Simulation summary

The (001) face of AuBe in P2$_1$3, No. 198 (t$_{film}$ = 4.7 Å) was studied in PET-MAD-S 1.6 (machine-learned potential), where its γ$_{surf}$ equals 1.11 J/m^2.
Within vdW-DF-C09, the (100) face of CoNiSi$_2$ in Pmn2$_1$, No. 31 (t$_{film}$ = 4.8 Å) (remark: doubtful: it includes the strain energy of another functional's geometry) is found to have a γ$_{surf}$ of 2.56 J/m^2.
The (110) face of CsCl-type LiPb (t$_{film}$ = 9.9 Å) was studied in MACE-MPA-0 (machine-learned potential), where its γ$_{surf}$ equals 0.40 J/m^2.
The (100) face of TiMo$_5$ in P2/m, No. 10 (t$_{film}$ = 11.0 Å) was studied in DFT-PBE, where its γ$_{surf}$ equals 3.17 J/m^2.
The (110) surface of B2 NiAl in Pm-3m (10.1 Å film) was studied in PET-OMat-S (machine-learned potential), where its γ$_{surf}$ equals 1.57 J/m^2.
Within PET-MAD-S 1.6 (machine-learned potential), the (010) face of HfTiSi$_2$ in P2$_1$/m, No. 11 (t$_{film}$ = 5.5 Å) is found to have a γ$_{surf}$ of 2.02 J/m^2.
The (110) face of rock salt TiN (t$_{film}$ = 8.9 Å) was studied in MEAM (force field), where its γ$_{surf}$ equals 2.62 J/m^2.
The (10-10) face of PtCuSn$_2$ in P-3m1, No. 164 (t$_{film}$ = 14.2 Å) was studied in DFT-PBE (remark: doubtful: it includes the strain energy of another functional's geometry), where its γ$_{surf}$ equals 0.81 J/m^2.
Within PET-OMAD-S (machine-learned potential), the (110) face of Pb$_3$S$_2$Se in I4/mmm, No. 139 (t$_{film}$ = 6.1 Å) is found to have a γ$_{surf}$ of 0.17 J/m^2.
Within DFT-PBE, the (001) face of rock salt PbS (t$_{film}$ = 11.8 Å) (remark: doubtful: it includes the strain energy of another functional's geometry) is found to have a γ$_{surf}$ of 0.17 J/m^2.
Within TPSS, the (10-10) surface of Na2MgPb in P63/mmc (4.5 Å film) (remark: doubtful: it includes the strain energy of another functional's geometry) is found to have a γ$_{surf}$ of 0.44 J/m^2.
Experimentally, MgO (Fm-3m) has a mean surface energy of 1 J/m² (298 K). The (110) face of B1 MgO (t$_{film}$ = 19.3 Å) was studied in SevenNet-0 (machine-learned potential), where its γ$_{surf}$ equals 2.12 J/m^2.
Within MACE-MPA-0 (machine-learned potential), the (100) face of Li$_3$Mg$_2$ in C2/m, No. 12 (t$_{film}$ = 14.4 Å) is found to have a γ$_{surf}$ of 0.70 J/m^2.
Within PET-MAD-S 1.6 (machine-learned potential), the (10-10) surface of InAl2 in P-3m1 (13.3 Å film) is found to have a γ$_{surf}$ of 0.42 J/m^2.
Within PET-OMat-S (machine-learned potential), the (11-20) face of In$_4$AlP$_3$As$_2$ in R3m, No. 160 (t$_{film}$ = 4.1 Å) is found to have a γ$_{surf}$ of 0.43 J/m^2.
Within DFT-PBE, the (110) face of Fe$_2$CoNi in P4/mmm, No. 123 (t$_{film}$ = 4.1 Å) is found to have a γ$_{surf}$ of 1.89 J/m^2.